Simulation summary

Formula; System; Functional; Remark; Integrated IR absorption intensity per cell, polarised along the surface normal [km/mol]
amorphous SiO2 with 4.1 OH per nm²; "band of the C-C stretch of CH bonded to two C (mixed with the bend of CH bonded to two C; the 3rd highest in wavenumber of 4 such; one mode per cell) at the reacting site after the step O-H* + SiPh(OMe)3 → O-SiPh(OMe)2* + MeOH, 1.5 nm² cell"; r2SCAN+rVV10; "not checked against measurements; one small patch, and a learned potential made the glass; the product may have lower forms"; 0.0
NH2/NH-terminated β-Si3N4(0001) (6.0 NH2 nm⁻², 6.0 NH nm⁻²); band of the C-H stretch of CH bonded to two C and Ru (5 modes per cell) at the reacting site after the step N-H* + RuCp2 → N-Ru(C5H5)* + CpH, 1.5 nm² supercell; DFT (PBEsol); "not checked against measurements; the product may have lower forms"; 4.4
otherwise H-terminated Si0.25Ge0.75(001)-(2×1); "band of the rock of SiH3 bonded to Si (mixed with the motion of the slab's own bonds; 4 modes per cell) at the reacting site after the step Si2H6(g) → SiH3* + SiH3* (at the two atoms of one dimer (bare Si and bare Si)), 2.5 nm² supercell"; rev-vdW-DF2; "not checked against measurements; the product may have lower forms"; 0.8
adsorbate-free Mo(110); band of the wag of NH2 bonded to two Mo (one mode per cell) at the reacting site after the step NH3 → NH2* + H* (NH3 dissociates at a bond to H), 1.1 nm² supercell; rev-vdW-DF2; "not checked against measurements; the product may have lower forms"; 0.0